First-principles data

At the GW (G0W0 from PBE) level, Sr2CaTe3 (space group P-3m1, No. 164) shows a computed band gap of 2.9 eV. According to r2SCAN, MnCoGa (space group I4mm, No. 107) (remark: without LO-TO splitting) has a highest zone-center phonon of 271 cm⁻¹. According to SevenNet-0+D3(BJ) (machine-learned potential), ordered K0.25Rb0.75SrBi (space group I4mm, No. 107) (+2.4% (001) biaxial strain) (remark: doubtful: it relaxed to a cell whose proportions differ from the given one's by over 8%) has a lowest optical phonon at the zone centre (negative if imaginary) of 14.78 cm⁻¹. According to MACE-MPA-0 (machine-learned potential), LaYTl2S4 (space group P2/m, No. 10) (biaxially strained by +2.4% in the (001) plane, cell otherwise fixed) has an energy relative to the unstrained cell of 9.622 meV/atom and a mean in-plane stress, positive in tension of 2.192 GPa.